Calculated properties

Formula  Space group  Method  Remark  Result
Cs5BiO  Immm  r²SCAN+rVV10  -  density 4.93 g cm⁻³
Al4 Au1 Ba2 Si3  #115  r2SCAN meta-GGA  -  density 5.01 g cm⁻³
B1 Cu1 Gd1 O5 Ra1  #100  r²SCAN+U  -  density 7.73 g cm⁻³; formation energy per atom including spin-orbit coupling -2.748 eV atom⁻¹
TlAuBr3  Cmc21  r²SCAN+rVV10  elastically unstable  density 6.76 g cm⁻³
LaY3Al4O12  R32  r2SCAN meta-GGA  -  density 5.68 g cm⁻³
Au1 Cs3 F7  #127  r2SCAN meta-GGA  -  density 5.26 g cm⁻³
S6 Sr1 Te3  #36  r²SCAN+rVV10  -  density 4.21 g cm⁻³
Ba5 F19 Fe3  #87  r²SCAN+U  -  density 4.76 g cm⁻³